Computed values

With DFT (r2SCAN), we obtain for a (010) slab of orthorhombic Ni₂B (dinickel boride) (#62) (no spin) a work function of 4.84 eV.